When a dilute As dopant in orthorhombic NiTiSi (Pnma) is calculated with r²SCAN (remark: it replaces Si; with a chemical potential of -1.8 eV for the replaced atom), the solution enthalpy referenced to the pure solute element is -1.84 eV.
When a dilute Hf solute in hexagonal Mn3Ge (P63/mmc) is calculated with r²SCAN (remark: it replaces Mn; with a chemical potential of -0.05 eV for the replaced atom), the solution enthalpy referenced to the pure solute element is -0.06 eV.
When a dilute Ni dopant in dicobalt boride (I4/mcm) is calculated with r²SCAN (remark: it replaces Co; with a chemical potential of 0.0 eV for the replaced atom), the solution enthalpy referenced to the pure solute element is 0.03 eV.
When a dilute Al dopant in Sn2Zn3PtNi (P63/mmc) is calculated with r²SCAN (remark: it replaces Sn; with a chemical potential of -0.09 eV for the replaced atom), the solution enthalpy referenced to the pure solute element is -0.53 eV.
We ran r²SCAN on a dilute Si dopant in Ru7Mo (P-6m2) (remark: it replaces Ru; with a chemical potential of -0.02 eV for the replaced atom) and found that its solution enthalpy referenced to the pure solute element is -0.61 eV.
When a dilute Co dopant in hexagonal tantalum heminitride (P-31m) is calculated with r²SCAN (remark: it replaces Ta; with a chemical potential of -0.39 eV for the replaced atom), the solution enthalpy referenced to the pure solute element is 2.00 eV.
We ran r²SCAN on a dilute Co dopant in aluminium diboride (P6/mmm) (remark: it replaces Al; with a chemical potential of 0.0 eV for the replaced atom) and found that its solution enthalpy referenced to the pure solute element is -0.09 eV.
When a dilute Al dopant in WC-type molybdenum mononitride is calculated with r²SCAN (remark: it replaces Mo; with a chemical potential of 0.0 eV for the replaced atom), the solution enthalpy referenced to the pure solute element is -0.99 eV.
When a dilute Al dopant in V8C7 (P4332) is calculated with r²SCAN (remark: it replaces V; with a chemical potential of -1.21 eV for the replaced atom), the solution enthalpy referenced to the pure solute element is 0.68 eV.
We ran r²SCAN on a dilute Mn dopant in permingeatite (Cu3SbSe4) (remark: it replaces Sb; with a chemical potential of -0.5 eV for the replaced atom) and found that its solution enthalpy referenced to the pure solute element is -1.67 eV.
We ran r²SCAN on a dilute Ru dopant in B20 cobalt monosilicide (remark: it replaces Co; with a chemical potential of -0.71 eV for the replaced atom) and found that its solution enthalpy referenced to the pure solute element is -0.59 eV.
When a dilute W dopant in D03 AlCu3 is calculated with r²SCAN (remark: it replaces Cu; with a chemical potential of -0.06 eV for the replaced atom), the solution enthalpy referenced to the pure solute element is 1.69 eV.
We ran r²SCAN on a dilute Ta dopant in GdFeO3-type monostrontium ruthenate (remark: it replaces Ru; with a chemical potential of -1.27 eV for the replaced atom) and found that its solution enthalpy referenced to the pure solute element is -8.41 eV.
We ran r²SCAN on a dilute Mn dopant in In2IrLa (Cmcm) (remark: it replaces In; with a chemical potential of -0.48 eV for the replaced atom) and found that its solution enthalpy referenced to the pure solute element is -0.05 eV.
We ran r²SCAN on a dilute Rh dopant in body-centered cubic niobium metal (remark: it replaces Nb) and found that its solution enthalpy referenced to the pure solute element is -1.37 eV, its enthalpy of solution at saturation is 0.07 eV, its ΔV on adding the solute is -5.7 Å³ per solute atom and its binding energy Eb of the most strongly bound adjacent solute–vacancy pair is 0.33 eV.
When a dilute Cu dopant in chromium gallium carbide (P63/mmc) is calculated with r²SCAN (remark: it replaces Ga; with a chemical potential of -0.42 eV for the replaced atom), the solution enthalpy referenced to the pure solute element is 0.54 eV.
When a dilute Te dopant in VTiN2 (P4/mmm) is calculated with r²SCAN (remark: it replaces V; with a chemical potential of -1.68 eV for the replaced atom), the solution enthalpy referenced to the pure solute element is 6.85 eV.
When a dilute Y dopant in Sn2GaNb5 (I4/mcm) is calculated with r²SCAN (remark: it replaces Nb; with a chemical potential of -0.39 eV for the replaced atom), the solution enthalpy referenced to the pure solute element is -0.16 eV.
When a dilute Pd dopant in CuNb4Si (P4/mcc) is calculated with r²SCAN (remark: it replaces Cu; with a chemical potential of -0.03 eV for the replaced atom), the solution enthalpy referenced to the pure solute element is -0.28 eV.
We ran r2SCAN+rVV10 on a dilute Mn dopant in Bi2In2Y5 (Cmce) (remark: it replaces In; with a chemical potential of -1.31 eV for the replaced atom) and found that its solution enthalpy referenced to the pure solute element is 0.39 eV.
We ran r²SCAN on a dilute Al dopant in Co2EuAs2 (I4/mmm) (remark: it replaces As; with a chemical potential of -0.58 eV for the replaced atom) and found that its solution enthalpy referenced to the pure solute element is 0.33 eV.
We ran r²SCAN on a dilute Cr solute in hexagonal WC (P-6m2) (remark: it replaces W; with a chemical potential of -0.35 eV for the replaced atom) and found that its solution enthalpy referenced to the pure solute element is 0.67 eV.
When a dilute Ga dopant in MnScSi2 (Pbam) is calculated with r²SCAN (remark: it replaces Si; with a chemical potential of -0.14 eV for the replaced atom), the solution enthalpy referenced to the pure solute element is 0.02 eV.
When a dilute Ni dopant in antiperovskite AlTi3N is calculated with r²SCAN (remark: it replaces Al; with a chemical potential of -0.78 eV for the replaced atom), the solution enthalpy referenced to the pure solute element is -0.58 eV.
We ran r²SCAN on a dilute Se dopant in C14 Laves phase Fe2Ti (remark: it replaces Fe; with a chemical potential of -0.18 eV for the replaced atom) and found that its solution enthalpy referenced to the pure solute element is -0.55 eV.
We ran r²SCAN on a dilute Nb dopant in Pd5MgP (P4/mmm) (remark: it replaces Mg; with a chemical potential of -2.03 eV for the replaced atom) and found that its solution enthalpy referenced to the pure solute element is -2.34 eV.
We ran r²SCAN on a dilute O solute on B's site in CaLaCo4B4 (P4/mmm) (remark: with a chemical potential of -0.79 eV for the replaced atom) and found that its solution enthalpy referenced to the pure solute element is -1.74 eV.
We ran r²SCAN on a dilute Mn dopant in alpha-elemental tin (Fd-3m) (remark: it replaces Sn) and found that its solution enthalpy referenced to the pure solute element is 1.19 eV, its enthalpy of solution at saturation is 1.29 eV, its ΔV on adding the solute is -9.8 Å³ per solute atom and its impurity moment μ_imp is 4.1 Bohr magnetons.
When a dilute Si dopant in titanium diantimonide (I4/mcm) is calculated with r²SCAN (remark: it replaces Sb; with a chemical potential of -0.12 eV for the replaced atom), the solution enthalpy referenced to the pure solute element is 0.65 eV.
We ran r2SCAN+rVV10 on a dilute Nb dopant in Bi2MnCa (P4/nmm) (remark: it replaces Mn; with a chemical potential of -0.15 eV for the replaced atom) and found that its solution enthalpy referenced to the pure solute element is 0.89 eV.
We ran r²SCAN on a dilute Al solute in WRu3 (P-6m2) (remark: it replaces Ru; with a chemical potential of -0.06 eV for the replaced atom) and found that its solution enthalpy referenced to the pure solute element is -1.03 eV.
We ran r²SCAN on a dilute Se solute in BaNi2Si (Pmmn) (remark: it replaces Si; with a chemical potential of -1.82 eV for the replaced atom) and found that its solution enthalpy referenced to the pure solute element is -1.72 eV.